SnRhTe (space group No. 14), (110) slab, thickness t = 8.8 Å / hybrid DFT (HSE06) / electron affinity χ: 4.73 eV
monazite-type strontium selenate, (001) slab, thickness t = 3.5 Å / DFT (r2SCAN) / electron affinity χ: 2.60 eV
indium monosulfide, substitutional Ga impurity at the In site (GaIn) in a sheet, substituted fraction x = 1/18 / PBEsol+D3(BJ) / electron affinity χ: 4.39 eV
AuAsTe (space group C2/m), (001) surface, 6.6 Å film / DFT (PBEsol) / electron affinity χ: 4.65 eV